{"compound": "V₇Ru", "space_group": "No. 229", "method": "r2SCAN meta-GGA", "λ_ep": 1.334, "mean free path l_e of conduction electrons at 300 K [nm]": 1.836}
{"compound": "Sc6Lu2InS3", "space_group": "C2/m", "method": "HSE06 hybrid DFT", "volume per atom [Å3/atom]": 22.2}
{"compound": "CuGePSe", "space_group": "No. 160", "method": "DFT (PBEsol)", "heat of formation [eV per atom]": -0.15}
{"compound": "NiCuBi2", "space_group": "P-3m1", "method": "PET-OMat-S (machine-learned potential)", "remark": "without LO-TO splitting", "highest optical phonon frequency at Γ [cm⁻¹]": 201}
{"compound": "Au₂GaSb", "space_group": "No. 160", "method": "HSE06 hybrid DFT", "heat of formation [eV per atom]": -0.06}
{"compound": "IrPt₃", "space_group": "No. 47", "method": "PET-OMAD-S (machine-learned potential)", "remark": "without LO-TO splitting", "highest optical phonon frequency at Γ [cm⁻¹]": 196}
{"compound": "Al4P3As", "space_group": "Pmm2", "method": "PET-OMat-S (machine-learned potential)", "polycrystalline shear modulus in the Voigt-Reuss-Hill approximation [GPa]": 44.76, "E_Hill [GPa]": 112.9, "ν_VRH": 0.262, "Vickers hardness (empirical model) [GPa]": 6.759, "polycrystalline longitudinal sound velocity [km s⁻¹]": 7.215, "v_t (polycrystal) [km s⁻¹]": 4.101}
{"compound": "Ba₂SnBiO₆", "space_group": "No. 225", "method": "BLYP", "remark": "doubtful: it includes the strain energy of another functional's geometry", "heat of formation [eV per atom]": -1.91}
{"compound": "TiSn", "space_group": "P63/mmc", "method": "DFT (PBEsol)", "lowest optical-branch frequency at the BZ center (negative for an imaginary mode) [cm⁻¹]": 118.9}
{"compound": "MgCu₂GeTe₃Se", "space_group": "No. 8", "system": "on the lattice of MgCu2SiTe3Se", "method": "PET-OMat-S (machine-learned potential)", "lowest optical-branch frequency at the BZ center (negative for an imaginary mode) [cm⁻¹]": 41.13}
{"compound": "BaPd₂Sn₂", "space_group": "No. 12", "system": "+2.4% uniaxial strain along [100]", "method": "r2SCAN meta-GGA", "remark": "without LO-TO splitting", "highest optical phonon frequency at Γ [cm⁻¹]": 180}
{"compound": "Rh₁₀SnPb", "space_group": "No. 12", "system": "+2% uniaxial strain along [100]", "method": "DFT (PBEsol)", "lowest optical-branch frequency at the BZ center (negative for an imaginary mode) [cm⁻¹]": 79.01}
{"compound": "Zr₂Ti₃MoC₆", "space_group": "No. 123", "method": "PET-MAD-S 1.6 (machine-learned potential)", "remark": "without LO-TO splitting", "highest optical phonon frequency at Γ [cm⁻¹]": 660}
{"compound": "BeHgMnSe₃", "space_group": "No. 44", "method": "r2SCAN+rVV10", "remark": "not the ground state", "magnetization M [Bohr magnetons per atom]": 0.83}
{"compound": "VWN₂", "space_group": "No. 25", "method": "HSE06 hybrid DFT", "DOS within ~0.2 eV of E_F [states/eV per atom]": 0.360, "average v_F [10⁵ m/s]": 5.451}
{"compound": "BeCu2BrCl3", "space_group": "Cm", "system": "-0.8% biaxial strain in the (010) plane", "method": "DFT (PBEsol)", "volume per atom [Å3/atom]": 20.1}
{"compound": "ordered Ga₀.₈Al₀.₂P", "space_group": "No. 44", "method": "DFT (PBEsol)", "B_0 [GPa]": 85}
{"compound": "kesterite Cu₂ZnGeTe₄", "system": "-1% uniaxial strain along [100]", "method": "r2SCAN+D3(BJ)-ATM", "remark": "doubtful: the gap is so narrow that the bands may be crossed or inverted", "computed bandgap energy [eV]": 0.05}
{"compound": "Mn₄Pd₄BiSb₃", "space_group": "No. 215", "method": "AM05", "computed bandgap energy [eV]": 0.00}
{"compound": "CrTiCN", "space_group": "No. 160", "system": "at 7.5 GPa", "method": "DFT (PBEsol)", "volume per atom [Å3/atom]": 8.7}
{"compound": "ordered In₀.₅Al₀.₅Sb", "space_group": "No. 156", "method": "r2SCAN meta-GGA", "volume per atom [Å3/atom]": 32.2}
{"compound": "Pb2SnS3", "space_group": "P-3m1", "method": "DFT (PBEsol)", "polycrystalline shear modulus in the Voigt-Reuss-Hill approximation [GPa]": 33.36, "E_Hill [GPa]": 84.42, "C11 [GPa]": 102.2, "C12 [GPa]": 30.77, "C13 [GPa]": 46.70, "C33 [GPa]": 86.56}
{"compound": "K₂AgCuTe₂", "space_group": "No. 187", "method": "PET-MAD-S 1.6+D3(BJ) (machine-learned potential)", "lowest optical-branch frequency at the BZ center (negative for an imaginary mode) [cm⁻¹]": 43.21, "average κ_L at 300 K [W m-1 K-1]": 0.910, "κ_L (⊥ c, 300 K) [W m-1 K-1]": 1.207, "lattice thermal conductivity parallel to c (300 K) [W m-1 K-1]": 0.315, "lattice thermal conductivity (κ_xx + κ_yy + κ_zz)/3 at 300 K with one isotope per element [W m-1 K-1]": 0.914}
{"compound": "Sr6STeSe4", "space_group": "C2/m", "method": "DFT (PBEsol)", "B_0 [GPa]": 44}
{"compound": "Li₅Ag", "space_group": "No. 189", "method": "DFT (PBEsol)", "lowest optical-branch frequency at the BZ center (negative for an imaginary mode) [cm⁻¹]": 115.6}
{"compound": "Rh₃As₂", "space_group": "No. 164", "method": "r2SCAN meta-GGA", "volume per atom [Å3/atom]": 15.7}
{"compound": "ordered Rb₀.₅K₀.₅SbS₂", "space_group": "No. 5", "system": "+1.6% biaxial strain in the (001) plane", "method": "r2SCAN meta-GGA", "remark": "without LO-TO splitting", "highest optical phonon frequency at Γ [cm⁻¹]": 339}
{"compound": "Hf2NbBi", "space_group": "P4/mmm", "method": "HISS", "lowest optical-branch frequency at the BZ center (negative for an imaginary mode) [cm⁻¹]": 96.46}
{"compound": "SrNaN", "space_group": "No. 63", "method": "HSE06 hybrid DFT", "computed bandgap energy [eV]": 0.20}
{"compound": "Zr₃Se₄Te₂", "space_group": "No. 164", "method": "r2SCAN+D3(BJ)", "lowest optical-branch frequency at the BZ center (negative for an imaginary mode) [cm⁻¹]": 20.37}
{"compound": "ordered Cd₀.₂Zn₀.₈S₀.₄Te₀.₆", "space_group": "No. 160", "method": "DFT (PBEsol)", "computed bandgap energy [eV]": 0.40}
{"compound": "Hg₆S₃Se₂Te", "space_group": "No. 157", "method": "DFT (PBEsol)", "lowest optical-branch frequency at the BZ center (negative for an imaginary mode) [cm⁻¹]": 20.23, "average κ_L at 300 K [W m-1 K-1]": 0.536, "κ_L (⊥ c, 300 K) [W m-1 K-1]": 0.529, "lattice thermal conductivity parallel to c (300 K) [W m-1 K-1]": 0.549, "lattice thermal conductivity (κ_xx + κ_yy + κ_zz)/3 at 300 K with one isotope per element [W m-1 K-1]": 0.537}